Calculated properties

DFT (r2SCAN) run on TiVAs (I4/mmm, #139) finished: mean atomic volume = 14.8 Å^3/atom
DFT (r2SCAN) run on Nb3SeBr7 (P3m1, #156) finished: density = 5.09 g/cm^3, decomposition energy (negative if stable) = -59 meV per atom, cohesive energy = 3.99 eV/atom
HSEsol run on cubic Cs3Sb (Fm-3m) finished: net spin moment = 0.00 μB per atom
hybrid DFT (HSE06) run on zinc-blende ScP finished: computed energy band gap = 2.43 eV [experiment: ScP (Fm-3m): band gap 1.1 eV (p to d gap)]